According to MACE-MPA-0 (machine-learned potential), Lu2AsBi (R-3m) has a V/N of 26 Å^3/atom.